Calculated properties

r²SCAN+rVV10 predicts that Cd_Ir in Ca4IrO6 in R-3c, No. 167 (1 in 4) has a calculated widest gap near the Fermi level of 2.790 eV and a calculated gap between filled and empty levels of 0.000 eV.
HSE06 gives Ti2IrRh (001) in Cmcm, No. 63 (6.4 Å film) (remark: doubtful: it includes the strain energy of another functional's geometry) a surface energy of 2.53 J/m².
PBEsol predicts that YZrHCl in R3m, No. 160 has a volume of 19.0 Å³ per atom.
BEEF-vdW gives a neutral Ta vacancy (next to 10 Ir and 2 Ta) in Ta3Ir5 in Cmmm (32-atom cell, Ir-rich) (remark: doubtful: it includes the strain energy of another functional's geometry) a formation energy of 0.99 eV.
HSE06 gives CuIrS2 in R-3m a calculated band gap of 2.04 eV.
PET-OMat-S (machine-learned potential) predicts that dittmarite-type KH2MnPO5 (remark: not the ground state) has a volume of 12.0 Å³ per atom.
HSEsol predicts that a neutral Nb vacancy (next to 4 Ge, 2 Nb, 4 Si and 2 Ti) in Ti4Nb4Si5Ge3 in Pm (32-atom cell) has a density of states within about 0.4 eV of the Fermi level of 0.449 states/eV per atom.
r²SCAN gives Cr_Mg in antifluorite Mg2Si (1 in 32) a net spin moment of the cell of 4.002 μB and a largest spin moment on one atom of 3.825 μB.
r²SCAN gives In7P4As2Sb in Imm2 a calculated widest gap near the Fermi level of 0.302 eV and a calculated gap between filled and empty levels of 0.302 eV.
HSE06 gives Au_Zn in Mg2HgZnS4 in I-42m, No. 121 (1 in 5) a calculated widest gap near the Fermi level of 1.541 eV, a net spin moment of the cell of 1 μB and a largest spin moment on one atom of 0.298 μB.
PBEsol gives DyCu2In in Fm-3m a density of states within about 0.4 eV of the Fermi level of 1.746 states/eV per atom, a spin polarisation near the Fermi level of -77.77 % and a largest spin moment on one atom of 4.783 μB.
r²SCAN predicts that VWGe4 in P4/mmm, No. 123 has a volume of 14.8 Å³ per atom.
optB88-vdW gives V_Rh^0 (site 1 of 2) in BaRh2Si9 in P-1, No. 2 (48-atom cell, from the pure elements) (remark: doubtful: it includes the strain energy of another functional's geometry) a formation energy of 3.85 eV.
PBEsol predicts that the (100) surface of Mn2CrGeN in I4/mcm (7.8 Å film) (remark: doubtful) has a surface energy of 2.08 J/m².
PBEsol gives SbAs3N4O4 in P1, No. 1 a volume of 16.3 Å³ per atom.
MS0 predicts that Ta2Mo6Se15Cl in Cm, No. 8 has a density of states within about 0.4 eV of the Fermi level of 0.350 states/eV per atom.